B27 TiSi, +1.5% [010] uniaxial strain by MACE-MPA-0 (machine-learned potential) → volume 15 Å³/atom
ordered CuS0.5Se0.5 (#156), biaxial ε_∥ = +1.5%, (0001) plane by DFT (LDA) → volume 18 Å³/atom
PdNi (#187), biaxial ε_∥ = -0.75%, (10-10) plane by DFT-PBE → volume 13 Å³/atom
AuBiSSe (#160) by DFT-PBE → volume 23 Å³/atom